According to r2SCAN, Pt8NiPd in P4/m (+1.6% biaxial strain in the (001) plane) has a perpendicular strain ε<sub>⊥</sub> along the (001) normal of -2.148 %.